Computed values

r2SCAN gives a Cu_{i} center in Mo3WV4O22 in #1 a binding energy of a single interstitial Cu atom of -0.04 eV, an excess volume of the cell with one added Cu atom over the pristine cell of 5.9 Å^3 and a change in total magnetization of the cell upon insertion of one Cu atom of 1 Bohr magnetons.

r2SCAN gives a Cu_{i} center in Re2Mg5N8 in #6 (remark: with one Mg atom pushed out of its site, may include the filling of a band) a binding energy of a single interstitial Cu atom of -0.81 eV.

r2SCAN predicts that a Cu_{i} center in Gd2Pb2O7 pyrochlore (remark: may include the filling of a band) has a binding energy of a single interstitial Cu atom of -2.38 eV.

r2SCAN predicts that a Cu_{i} center in ordered Mg0.5Hg0.5S in #122 (remark: may include the filling of a band) has a binding energy of a single interstitial Cu atom of -1.54 eV.

r2SCAN+rVV10 gives a Cu_{i} center in ZrIn4S8 in #160 (remark: may include the filling of a band) a binding energy of a single interstitial Cu atom of -0.02 eV.

r2SCAN+rVV10 gives a Cu_{i} center in Sn3Mg2Se6S2 in #198 (remark: may include the filling of a band) a binding energy of a single interstitial Cu atom of 0.19 eV.

r2SCAN gives interstitial Cu in In18WN20 in P21/m (remark: may include the filling of a band) a binding energy of a single interstitial Cu atom of 0.28 eV.

r2SCAN+rVV10 predicts that a Cu_{i} center in TiHg2Te4 in #82 (remark: may include the filling of a band) has a binding energy of a single interstitial Cu atom of 0.16 eV.

r2SCAN gives a Cu_{i} center in ordered In2Se2.5S0.5 in #119 (remark: may include the filling of a band) a binding energy of a single interstitial Cu atom of -0.17 eV.

r2SCAN+rVV10 gives a Cu_{i} center in Hf3Rb2Te7 in #176 (remark: may include the filling of a band) a binding energy of a single interstitial Cu atom of -0.36 eV.